Computed values

formula; space group; system; theory; result
Sn4PbZnNa2; P1; temperature: 300; Boltzmann equation in r2SCAN; "average lattice thermal conductivity at 300 K from the Boltzmann transport equation with r2SCAN 0.75 W m⁻¹ K⁻¹; smallest eigenvalue of the κL tensor at 300 K (r2SCAN-BTE) 0.70 W m⁻¹ K⁻¹; κL anisotropy (max/min) at 300 K from the r²SCAN phonon BTE 1.14; mean phonon Γ/ω at 300 K (r2SCAN BTE) 4.40 %; off-diagonal fraction κOD/κL at 300 K (BTE, r2SCAN) 21.00 %"
Zn2CdRb2GeTe6; C2/c; temperature: 300; Boltzmann equation in r2SCAN; "average lattice thermal conductivity at 300 K from the Boltzmann transport equation with r2SCAN 0.30 W m⁻¹ K⁻¹; smallest eigenvalue of the κL tensor at 300 K (r2SCAN-BTE) 0.21 W m⁻¹ K⁻¹; κL anisotropy (max/min) at 300 K from the r²SCAN phonon BTE 1.65; r2SCAN average phonon linewidth-to-frequency ratio at 300 K 5.2 %; r2SCAN coherence fraction κC/(κP + κC) at 300 K 50 %"
Al4AgNaK2S8; P2_1/c; temperature: 300; Boltzmann equation in r2SCAN+rVV10; "average lattice thermal conductivity at 300 K from the Boltzmann transport equation with r2SCAN 0.74 W m⁻¹ K⁻¹; smallest eigenvalue of the κL tensor at 300 K (r2SCAN-BTE) 0.58 W m⁻¹ K⁻¹; κL anisotropy (max/min) at 300 K from the r²SCAN phonon BTE 1.42; mean phonon Γ/ω (r2SCAN+vdW, 300 K) 4.8 %; coherence fraction κC/(κP + κC) at 300 K in vdW-corrected r2SCAN 58 %"
AlTcSi; P4/nmm; temperature: 300, grain: 20; Boltzmann equation in r2SCAN; "average lattice thermal conductivity at 300 K from the Boltzmann transport equation with r2SCAN 27.43 W m⁻¹ K⁻¹; smallest eigenvalue of the κL tensor at 300 K (r2SCAN-BTE) 20.84 W m⁻¹ K⁻¹; κL anisotropy (max/min) at 300 K from the r²SCAN phonon BTE 1.47; mean phonon Γ/ω at 300 K (r2SCAN BTE) 0.50 %; off-diagonal fraction κOD/κL at 300 K (BTE, r2SCAN) 1.00 %; direction-averaged κL (r2SCAN, 300 K, 20 nm grains) 10.0 W m⁻¹ K⁻¹"
Al2GeSe; I-42d; temperature: 300, grain: 20; Boltzmann equation in r2SCAN+rVV10; "average lattice thermal conductivity at 300 K from the Boltzmann transport equation with r2SCAN 24.46 W m⁻¹ K⁻¹; smallest eigenvalue of the κL tensor at 300 K (r2SCAN-BTE) 23.37 W m⁻¹ K⁻¹; κL anisotropy (max/min) at 300 K from the r²SCAN phonon BTE 1.07; mean phonon Γ/ω at 300 K (r2SCAN BTE) 0.73 %; off-diagonal fraction κOD/κL at 300 K (BTE, r2SCAN) 1.09 %; mean phonon thermal conductivity κph at 300 K and 20 nm grain size calculated using r2SCAN with van der Waals corrections 4.46 W m⁻¹ K⁻¹"
SnAs; C2/m; temperature: 300; Boltzmann equation in r2SCAN+rVV10; "average lattice thermal conductivity at 300 K from the Boltzmann transport equation with r2SCAN 8.46 W m⁻¹ K⁻¹; smallest eigenvalue of the κL tensor at 300 K (r2SCAN-BTE) 2.03 W m⁻¹ K⁻¹; κL anisotropy (max/min) at 300 K from the r²SCAN phonon BTE 7.93; mean phonon Γ/ω at 300 K (r2SCAN BTE) 0.50 %; off-diagonal fraction κOD/κL at 300 K (BTE, r2SCAN) 1.00 %"
CeLi2P2; P-3m1; temperature: 300, grain: 50; Boltzmann equation in r2SCAN+rVV10; "average lattice thermal conductivity at 300 K from the Boltzmann transport equation with r2SCAN 10.67 W m⁻¹ K⁻¹; smallest eigenvalue of the κL tensor at 300 K (r2SCAN-BTE) 7.94 W m⁻¹ K⁻¹; κL anisotropy (max/min) at 300 K from the r²SCAN phonon BTE 1.52; mean phonon Γ/ω at 300 K (r2SCAN BTE) 1.13 %; off-diagonal fraction κOD/κL at 300 K (BTE, r2SCAN) 0.83 %; mean phonon thermal conductivity κph at 300 K and 50 nm grain size calculated using r2SCAN with van der Waals corrections 4.5 W m⁻¹ K⁻¹"
SnCdAgLiSe4; Pc; temperature: 300; Boltzmann equation in r2SCAN; "average lattice thermal conductivity at 300 K from the Boltzmann transport equation with r2SCAN 1.21 W m⁻¹ K⁻¹; smallest eigenvalue of the κL tensor at 300 K (r2SCAN-BTE) 1.07 W m⁻¹ K⁻¹; κL anisotropy (max/min) at 300 K from the r²SCAN phonon BTE 1.25; r2SCAN average phonon linewidth-to-frequency ratio at 300 K 3.4 %; off-diagonal fraction κOD/κL at 300 K (BTE, r2SCAN) 7.47 %"